[r2SCAN with a full core hole] amorphous indium gallium zinc oxide with an atomic ratio of In:Ga:Zn = 10:1:1, O atom (neighbours In at 2.11 Å (which has 5 O), In at 2.25 Å (6 O), In at 2.25 Å (5 O), In at 2.30 Å (5 O)), defect-free, quenched sample 4, 1 eV broadening, energy scale calibrated to ZnO's measured peak (remark: such values missed their lab check; a learned potential made the glass): onset of the O K-edge absorption (where the cross-section reaches 0.25 Mb) = 531.34 eV, centroid of the O K-edge absorption (over 528 to 548 eV) = 538.02 eV, peak energy of the O K-edge absorption (1st of 3 peaks) = 533.0 eV, peak energy of the O K-edge absorption (2nd of 3 peaks) = 537.9 eV, peak energy of the O K-edge absorption (3rd of 3 peaks) = 540.2 eV
[CCSD(T)//ωB97X-D3(BJ)] MoBr(CO) + Br⁻ channel of DEA to gaseous MoBr2(CO) (remark: not checked against measurements): thermochemical threshold energy at 0 K = -0.33 eV
[ωB97M-V//ωB97X-D3(BJ)] gas-phase dissociative electron attachment e⁻ + P(tBu) → P + tBu⁻ (remark: not checked against measurements): thermochemical threshold energy at 0 K = 2.57 eV
[HSE06] α-quartz SiO2 (space group P3221, trigonal), Ag_Si center, charge 0, spin 1/2, about C2 symmetry, nucleus: O with 2 Si at 1.61 Å, 2.57 Å from the atom with the most spin, mean of 2 alike (remark: HSE06, which gave the structure, may spread the hole too far): isotropic ¹⁷O hyperfine coupling a = -9.79 MHz, axial ¹⁷O hyperfine coupling b (A∥ = a + 2b) = -3.55 MHz, quadrupole coupling eQVzz/h of ¹⁷O = -5.45 MHz, field-gradient asymmetry η = 0.19, net spin on the atom (in its Voronoi cell) = 0.019 electrons, net s spin on the atom (in its PAW sphere) = 0.001 electrons
[r2SCAN-D4//ωB97X-D3(BJ)] gaseous GeBrI2, name: bromodiiodogermyl radical (remark: not checked against measurements; probably a little low, as the bonds to iodine come out too short): vertical electron affinity = 2.88 eV, anion vertical detachment energy = 3.93 eV
[PBEsol on HSE06 geometries] Si, (Zn_Si–Va_Si) defect complex, charge -2, spin 1, about C3v symmetry (remark: such values missed their lab check; not corrected for spin contamination): zero-field splitting D (spin-spin part only) = 366 MHz, size of the zero-field splitting E (spin-spin part only) = 0.00 MHz
[rev-vdW-DF2] Ta(NH)Cl* → Ta(HCl)N* on the N-terminated ε-TaN(10-11) surface (remark: this method puts whole depositions too far uphill): reaction energy (each species adsorbed separately) = 2.36 eV
[LDA] zinc blende GaN, stress-free: lattice constant a = 4.457 Å
[transition-state theory on rev-vdW-DF2//r2SCAN+rVV10] amorphous Al2O3 with 7.2 OH per nm², reaction O-H* + WF6 → O-WF5* + HF at a full inhibitor layer of bis(dimethylamino)dimethylsilane (bound by SiMe2(NMe2)2 + H* → SiC4H12N* + C2H7N; 1.8 per nm²), less one molecule per cell,, 1.11 nm² cell, gas at 10 Pa (remark: not checked against measurements; one patch of a glass that a learned potential made; the slab has a lower form; with estimated vibrations): Arrhenius activation energy of the reaction from the adsorbed state (400 °C) = 0.66 eV, log10 of the rate constant of the reaction from the adsorbed state in s⁻¹ (400 °C) = 8.3, log10 of the reaction probability per collision (400 °C) = -4.0
[scalar-relativistic PBE0] isolated He⁰–Au⁰ atom pair, lowest electronic state found, relative to the separate atoms (remark: not checked against measurements): interaction energy (1.4 Å apart) = 3.285 eV, interaction energy (1.5 Å apart) = 2.243 eV, interaction energy (1.6 Å apart) = 1.585 eV, interaction energy (1.8 Å apart) = 0.860 eV, interaction energy (2 Å apart) = 0.493 eV, interaction energy (2.2 Å apart) = 0.283 eV
[transition-state theory on rev-vdW-DF2//r2SCAN+rVV10] TiN(111), with a full layer of O in the places of the next N, and H on one O in three, reaction Ru(tmm)(CO)3 → Ru(tmm)(CO)2* + CO (Ru(tmm)(CO)3 = tricarbonyl(trimethylenemethane)ruthenium) at a full inhibitor layer of trimethoxy(propyl)silane (bound by Si(nPr)(OMe)3 + H* → SiC5H13O2* + CH4O; 1.8 per nm²), less one molecule per cell,, 1.62 nm² cell, gas at 10 Pa (remark: not checked against measurements; a spectator ligand has slipped on or left its metal; from a constrained structure, not a true saddle; other bonds change too; the top may be a constrained point on the way into the layer; with estimated vibrations): log10 of the net rate per site in s⁻¹, ignoring competing reactions (150 °C) = -18.9, log10 of the net rate per site in s⁻¹, ignoring competing reactions (250 °C) = -15.3, log10 of the net rate per site in s⁻¹, ignoring competing reactions (350 °C) = -12.9
[ωB97M-V//ωB97X-D3(BJ)] SnBr⁻ + H dissociation channel of electron attachment to an isolated SnHBr molecule (remark: not checked against measurements): thermochemical threshold energy at 0 K = 1.12 eV